At the r2SCAN level, Bi(BF4)3 (space group P63/m, #176) shows an average Bader charge of Bi of 2.43 e, an average Bader charge of B of 2.52 e and an average Bader charge of F of -0.83 e.
At the r2SCAN level, BaCaPdAu (space group R3m, #160) shows a wavelength of the dip in R(λ) of 500 nm and a dip reflectance of 37 %.
According to HSE06, KNaSn2F6 (space group R3, #146) has a calculated direct gap Eg^dir of 5.13 eV, a bandgap calculated with spin–orbit coupling (SOC) of 5.07 eV and a calculated minimum vertical band gap in the presence of SOC of 5.12 eV.
At the r2SCAN level, Sc3Al4 (space group Immm, #71) shows a Re εr at 633 nm wavelength of 0.88 and an imaginary part of the dielectric function at 633 nm of 19.